Calculated properties

PBEsol+D3 run on GaAl2P3 (space group P3m1), neutral P vacancy (next to 4 Al), 24-atom cell (remark: doubtful: the moment doesn't fit the electron count, so bands are partly filled on this k-mesh) finished: total spin moment ms of the cell = 0.777 Bohr magnetons, maximum site-projected spin moment = 0.148 Bohr magnetons
HSE06 run on CaMn₂As₂ (space group P-3m1), silicon atom occupying an arsenic lattice site (SiAs), substitution level 1/12 (remark: doubtful) finished: total spin moment ms of the cell = 0.000 Bohr magnetons, maximum site-projected spin moment = 4.320 Bohr magnetons
vdW-DF-C09 run on InGaSeTe (space group R3m), neutral gallium vacancy (VGa) (next to 1 In and 3 Se), cell size N_atoms = 32 (remark: doubtful: the moment doesn't fit the electron count, so bands are partly filled on this k-mesh) finished: total spin moment ms of the cell = 0.673 Bohr magnetons, maximum site-projected spin moment = 0.087 Bohr magnetons
r2SCAN+rVV10 run on Zn₂MnPN₄ (space group Fmm2), indium atom occupying a zinc lattice site (InZn), substitution level 1/8 (remark: doubtful) finished: total spin moment ms of the cell = 0.000 Bohr magnetons, maximum site-projected spin moment = 3.663 Bohr magnetons
WC run on Rb3GaF6 (space group P-1), Cd substituting for Ga, 1 in 4 finished: total spin moment ms of the cell = 1 Bohr magnetons, maximum site-projected spin moment = 0.180 Bohr magnetons
GGA-PBEsol run on strontium hafnium oxide (space group Pnma), potassium atom occupying a strontium lattice site (KSr), substitution level 1/8 (remark: doubtful: the moment doesn't fit the electron count, so bands are partly filled on this k-mesh) finished: total spin moment ms of the cell = 0.650 Bohr magnetons, maximum site-projected spin moment = 0.050 Bohr magnetons
GGA-PBEsol run on InAl3P2As2 (space group Pm), neutral P interstitial, 32-atom cell (remark: doubtful) finished: total spin moment ms of the cell = 0.333 Bohr magnetons, maximum site-projected spin moment = 0.055 Bohr magnetons
HSE06 run on Ti₄Ir₂Co (space group R-3m), neutral cobalt-on-iridium antisite (CoIr), cell size N_atoms = 28 (remark: doubtful) finished: total spin moment ms of the cell = 3.495 Bohr magnetons
SOGGA run on Ba₄Bi₂O (space group P2₁/m), neutral barium vacancy (VBa) (site 3 of 3), cell size N_atoms = 28 (remark: doubtful: the moment doesn't fit the electron count, so bands are partly filled on this k-mesh) finished: total spin moment ms of the cell = 0.714 Bohr magnetons, maximum site-projected spin moment = 0.091 Bohr magnetons
r²SCAN run on MnCoPtNi (space group Pmmm), aluminum atom occupying a platinum lattice site (AlPt), substitution level 1/8 (remark: doubtful: two programs disagree under PBEsol) finished: total spin moment ms of the cell = 53.17 Bohr magnetons
OFR2 run on BiIO₄ (space group Pca2₁), phosphorus atom occupying an oxygen lattice site (PO) (site 2 of 4), substitution level 1/16 finished: total spin moment ms of the cell = 1 Bohr magnetons, maximum site-projected spin moment = 0.311 Bohr magnetons
GGA-PBEsol run on Li2CoSnS4 (space group Pc), Ni substituting for Li (site 2 of 2), 1 in 8 (remark: doubtful: the moment doesn't fit the electron count, so bands are partly filled on this k-mesh) finished: total spin moment ms of the cell = 12.9 Bohr magnetons, maximum site-projected spin moment = 2.106 Bohr magnetons
r²SCAN run on MgVO3 (space group Cmcm), P substituting for Mg, 1 in 6 finished: total spin moment ms of the cell = 7 Bohr magnetons, maximum site-projected spin moment = 1.600 Bohr magnetons
BEEF-vdW run on cubic perovskite barium zirconium oxide, bromine atom occupying an oxygen lattice site (BrO), substitution level 1/24 (remark: doubtful) finished: total spin moment ms of the cell = 0.039 Bohr magnetons, maximum site-projected spin moment = 0.029 Bohr magnetons
r²SCAN run on cobalt pyroborate (space group P-1), fluorine atom occupying an oxygen lattice site (FO) (site 5 of 5), substitution level 1/20 (remark: doubtful: the cell isn't fully relaxed) finished: total spin moment ms of the cell = 23 Bohr magnetons, maximum site-projected spin moment = 2.632 Bohr magnetons
BLYP run on Mn2IrGa (space group P4/mmm), Ge substituting for Ga, 1 in 8 (remark: not the ground state) finished: total spin moment ms of the cell = 41.37 Bohr magnetons, maximum site-projected spin moment = 2.519 Bohr magnetons
r²SCAN run on sillimanite (Al₂SiO₅), germanium atom occupying an aluminum lattice site (GeAl) (6-fold site), substitution level 1/8 (remark: doubtful) finished: total spin moment ms of the cell = 0.500 Bohr magnetons, maximum site-projected spin moment = 0.150 Bohr magnetons
r²SCAN run on 3C-aluminium nitride, nickel atom occupying an aluminum lattice site (NiAl), substitution level 1/27 finished: total spin moment ms of the cell = 3 Bohr magnetons, maximum site-projected spin moment = 1.741 Bohr magnetons
GGA-PBEsol run on Sc6ReO12 (space group R-3), neutral He interstitial, 38-atom cell finished: total spin moment ms of the cell = 2 Bohr magnetons, maximum site-projected spin moment = 0.509 Bohr magnetons
GGA-PBEsol run on Ru₃Co₆Cu₅ (space group P3m1), silver atom occupying a ruthenium lattice site (AgRu) (site 2 of 3), doped with 16.7% silver (remark: doubtful: the cells may be in different spin or electronic states, so their differences needn't come from the stated change) finished: total spin moment ms of the cell = 14.82 Bohr magnetons
r²SCAN run on Al₂SiS (space group I-42d), zinc atom occupying an aluminum lattice site (ZnAl), substitution level 1/32 finished: total spin moment ms of the cell = 1 Bohr magnetons, maximum site-projected spin moment = 0.139 Bohr magnetons
HSE06 run on In₂Al₂NP₃ (space group P3m1), neutral nitrogen vacancy (VN), cell size N_atoms = 32 (remark: doubtful) finished: total spin moment ms of the cell = 0.500 Bohr magnetons, maximum site-projected spin moment = 0.053 Bohr magnetons
r2SCAN+D3(BJ) run on magnesium orthovanadate (space group Cmce), hafnium atom occupying a vanadium lattice site (Hf_V), substitution level 1/4 finished: total spin moment ms of the cell = 1 Bohr magnetons, maximum site-projected spin moment = 0.333 Bohr magnetons
HSE06 run on B2 cobalt monoaluminide (space group Pm-3m), hafnium atom occupying an aluminum lattice site (HfAl), doped with 12.5% hafnium (remark: doubtful) finished: total spin moment ms of the cell = 4.36 Bohr magnetons
GGA-PBEsol run on Ba₂MnTe₃ (space group Pnma), antimony atom occupying a tellurium lattice site (SbTe) (site 3 of 3), substitution level 1/24 (remark: not the ground state) finished: total spin moment ms of the cell = 39 Bohr magnetons, maximum site-projected spin moment = 4.201 Bohr magnetons
vdW-DF-cx run on zircon-type lutetium vanadate (space group I4₁/amd), tungsten atom occupying a lutetium lattice site (W_Lu), doped with 25% tungsten finished: total spin moment ms of the cell = 1 Bohr magnetons, maximum site-projected spin moment = 1.387 Bohr magnetons
PBEsol+D3 run on indium monobromide (space group Cmcm), zinc atom occupying an indium lattice site (ZnIn), substitution level 1/12 (remark: doubtful) finished: total spin moment ms of the cell = 0.315 Bohr magnetons, maximum site-projected spin moment = 0.080 Bohr magnetons
r²SCAN run on LaHfNO2 (space group I212121), neutral La vacancy, 30-atom cell finished: total spin moment ms of the cell = 3 Bohr magnetons, maximum site-projected spin moment = 0.419 Bohr magnetons
r²SCAN run on triclinic bismuth orthoniobate, silicon atom occupying a bismuth lattice site (SiBi) (6-fold site), substitution level 1/4 finished: total spin moment ms of the cell = 1 Bohr magnetons, maximum site-projected spin moment = 0.153 Bohr magnetons
r2SCAN+rVV10 run on CoGeO3 (space group C2/c), neutral O vacancy (site 2 of 3), 40-atom cell finished: total spin moment ms of the cell = 24 Bohr magnetons, maximum site-projected spin moment = 2.653 Bohr magnetons
r2SCAN+rVV10 run on K₂YSbTe₄ (space group P2/m), neutral yttrium vacancy (VY), cell size N_atoms = 32 (remark: doubtful: the moment doesn't fit the electron count, so bands are partly filled on this k-mesh) finished: total spin moment ms of the cell = 2.85 Bohr magnetons, maximum site-projected spin moment = 0.184 Bohr magnetons
r²SCAN run on LiZn₂GaO₄ (space group I-42m), silver atom occupying a zinc lattice site (AgZn), substitution level 1/8 finished: total spin moment ms of the cell = 1 Bohr magnetons, maximum site-projected spin moment = 0.312 Bohr magnetons